LaLuNb2O8 in I-4, No. 82 by DFT (r2SCAN) (remark: doubtful) => conduction-band effective mass 2.40 m0
Mg7HgO8 in Cmmm by DFT (r2SCAN) => conduction-band effective mass 0.36 m0
ordered Ba0.25Sr0.5Ca0.25O in P4/mmm, No. 123 by DFT (PBEsol) => conduction-band effective mass 0.52 m0
RbNa2Sc3Te6 in Cm, No. 8 by DFT (PBEsol) (remark: doubtful) => conduction-band effective mass 0.67 m0
InBiSb2O6 in Pc by MGGAC (remark: doubtful) => conduction-band effective mass 0.75 m0
ordered CsMgAuSe0.5S1.5 in Cm, No. 8 by DFT (PBEsol) => conduction-band effective mass 0.40 m0
Ge2PtSe5S in Cm by r²SCAN-L => conduction-band effective mass 0.41 m0
Sr2V2O7 in C2/m by r²SCAN+D3(BJ) (remark: doubtful) => conduction-band effective mass 2.33 m0
Na5CuO4 in C2/m, No. 12 by PBEsol+U+D3(BJ) => conduction-band effective mass 1.46 m0
InGaAlN3 in Cm, No. 8 by EV93 => conduction-band effective mass 0.18 m0
Cs2SnCl4Br2 in I4/mmm, No. 139 by DFT (r2SCAN) => conduction-band effective mass 0.53 m0
Mg6ZnO7 in I4/mmm, No. 139 by DFT (PBEsol) => conduction-band effective mass 0.40 m0
Ca4Sc6O13 in I-43m by DFT (LDA) => conduction-band effective mass 0.56 m0
HgSc2Se4 in P-42m, No. 111 by mBEEF => conduction-band effective mass 0.26 m0
RbBiIn2I6 in R3, No. 146 by TASK => conduction-band effective mass 1.79 m0
RbKMgH4 in I4mm by PBEsol+D4 => conduction-band effective mass 0.44 m0